crystal, space group, system, theory, result
Sn5S6Se4, P-3m1, "Va_Se^0 (site 2 of 2), vs. pure elements, 45 atoms/cell", rVV10, E_form 0.89 eV
IrSn4, P4/nbm, -, LDA, mean density of states in a window of roughly ±0.2 eV centred on E_F 0.341 states/eV per atom